Formula; Space group; Functional; Result
CuF6Rb2Rh; Fm-3m, no. 225; r²SCAN+rVV10; "strongest Raman line above 50 cm⁻¹ 364 cm⁻¹; scattering efficiency of the strongest Raman line above 50 cm⁻¹ 338803 10⁻⁹ per cm and steradian; scattering efficiency of all the Raman lines above 50 cm⁻¹, longitudinal ones aside 532001 10⁻⁹ per cm and steradian; share of the strongest Raman line in the area of all above 50 cm⁻¹, longitudinal ones aside 64 %; highest vibration at Γ, without the longitudinal shift 467 cm⁻¹"
Cl5Pb2Rb; I4/mcm, no. 140; DFT (PBEsol); "strongest Raman line above 50 cm⁻¹ 200 cm⁻¹; scattering efficiency of the strongest Raman line above 50 cm⁻¹ 456.8 10⁻⁹ per cm and steradian; scattering efficiency of all the Raman lines above 50 cm⁻¹, longitudinal ones aside 1133.8 10⁻⁹ per cm and steradian; share of the strongest Raman line in the area of all above 50 cm⁻¹, longitudinal ones aside 40 %; highest vibration at Γ, without the longitudinal shift 216 cm⁻¹"
GeHf3O8; I-42m, no. 121; r2SCAN meta-GGA; "strongest Raman line above 50 cm⁻¹ 343 cm⁻¹; scattering efficiency of the strongest Raman line above 50 cm⁻¹ 87.2 10⁻⁹ per cm and steradian; scattering efficiency of all the Raman lines above 50 cm⁻¹, longitudinal ones aside 407.1 10⁻⁹ per cm and steradian; share of the strongest Raman line in the area of all above 50 cm⁻¹, longitudinal ones aside 21 %; highest vibration at Γ, without the longitudinal shift 771 cm⁻¹"
O4PtU; C2/m, no. 12; r²SCAN+D4; "strongest Raman line above 50 cm⁻¹ 789 cm⁻¹; scattering efficiency of the strongest Raman line above 50 cm⁻¹ 29902.5 10⁻⁹ per cm and steradian; scattering efficiency of all the Raman lines above 50 cm⁻¹, longitudinal ones aside 46945.3 10⁻⁹ per cm and steradian; share of the strongest Raman line in the area of all above 50 cm⁻¹, longitudinal ones aside 64 %; highest vibration at Γ, without the longitudinal shift 789 cm⁻¹"
SrNiCo2O6; C2/m; r²SCAN+U; "strongest Raman line above 50 cm⁻¹ 603 cm⁻¹; scattering efficiency of the strongest Raman line above 50 cm⁻¹ 10258.6 10⁻⁹ per cm and steradian; scattering efficiency of all the Raman lines above 50 cm⁻¹, longitudinal ones aside 15951.3 10⁻⁹ per cm and steradian; share of the strongest Raman line in the area of all above 50 cm⁻¹, longitudinal ones aside 64 %; highest vibration at Γ, without the longitudinal shift 658 cm⁻¹"
AgBCl4; I-4, no. 82; DFT (PBEsol); "strongest Raman line above 50 cm⁻¹ 400 cm⁻¹; scattering efficiency of the strongest Raman line above 50 cm⁻¹ 59.1 10⁻⁹ per cm and steradian; scattering efficiency of all the Raman lines above 50 cm⁻¹, longitudinal ones aside 229.4 10⁻⁹ per cm and steradian; share of the strongest Raman line in the spectrum's area 26 %; highest vibration at Γ, without the longitudinal shift 664 cm⁻¹"
Cs3Sn2Sb2Br; Fmmm; r2SCAN meta-GGA; "strongest Raman line above 50 cm⁻¹ 114 cm⁻¹; scattering efficiency of the strongest Raman line above 50 cm⁻¹ 6134.1 10⁻⁹ per cm and steradian; scattering efficiency of all the Raman lines above 50 cm⁻¹, longitudinal ones aside 13253.1 10⁻⁹ per cm and steradian; share of the strongest Raman line in the spectrum's area 46 %; highest vibration at Γ, without the longitudinal shift 213 cm⁻¹"
LiNaO; P63/mmc, no. 194; r2SCAN meta-GGA; "strongest Raman line above 50 cm⁻¹ 553 cm⁻¹; scattering efficiency of the strongest Raman line above 50 cm⁻¹ 13.7 10⁻⁹ per cm and steradian; scattering efficiency of all the Raman lines above 50 cm⁻¹, longitudinal ones aside 16.9 10⁻⁹ per cm and steradian; share of the strongest Raman line in the area of all above 50 cm⁻¹, longitudinal ones aside 81 %; highest vibration at Γ, without the longitudinal shift 556 cm⁻¹"
ytterbium(II) chloride (YbCl2); Pnnm, no. 58; r2SCAN meta-GGA; "strongest Raman line above 50 cm⁻¹ 222 cm⁻¹; scattering efficiency of the strongest Raman line above 50 cm⁻¹ 123.5 10⁻⁹ per cm and steradian; scattering efficiency of all the Raman lines above 50 cm⁻¹, longitudinal ones aside 420.1 10⁻⁹ per cm and steradian; share of the strongest Raman line in the area of all above 50 cm⁻¹, longitudinal ones aside 29 %; highest vibration at Γ, without the longitudinal shift 253 cm⁻¹"
AlBr4Cl4P; P-4m2, no. 115; r²SCAN+D4; "strongest Raman line above 50 cm⁻¹ 440 cm⁻¹; scattering efficiency of the strongest Raman line above 50 cm⁻¹ 722.1 10⁻⁹ per cm and steradian; scattering efficiency of all the Raman lines above 50 cm⁻¹, longitudinal ones aside 1527.5 10⁻⁹ per cm and steradian; share of the strongest Raman line in the area of all above 50 cm⁻¹, longitudinal ones aside 47 %; highest vibration at Γ, without the longitudinal shift 636 cm⁻¹"